First-principles data

Q: What does r2SCAN+rVV10 give for Sr2Pd3AuBi4 (space group P-4m2)?
A: The principal component of the electric field gradient at the strontium site is -0.72 ×10²¹ V/m², the Sr quadrupolar asymmetry parameter η_Q is 0.89, the magnitude of the Sr quadrupole coupling constant is 5.27 MHz and the highest Sr NQR frequency is 0.819 MHz.

Task: estimate the r2SCAN meta-GGA result for AgLuCaS3 (space group C2/m).
Answer: principal component of the electric field gradient at the silver site -7.24 ×10²¹ V/m², Ag quadrupolar asymmetry parameter η_Q 0.03, principal component of the electric field gradient at the calcium site 1.31 ×10²¹ V/m², Ca quadrupolar asymmetry parameter η_Q 0.30, magnitude of the Ca quadrupole coupling constant 1.30 MHz and highest Ca NQR frequency 0.275 MHz

Task: estimate the r2SCAN meta-GGA result for ZnAgYLa (space group P4mm).
Answer: principal component of the electric field gradient at the silver site -1.74 ×10²¹ V/m², Ag quadrupolar asymmetry parameter η_Q 0.00 and principal component of the electric field gradient at the zinc site -0.04 ×10²¹ V/m²

Task: estimate the r2SCAN+rVV10 result for Cs3Sr2UTe6 (space group C2/m).
Answer: principal component of the electric field gradient at the strontium site 1.31 ×10²¹ V/m², Sr quadrupolar asymmetry parameter η_Q 0.37, magnitude of the Sr quadrupole coupling constant 9.64 MHz and highest Sr NQR frequency 1.59 MHz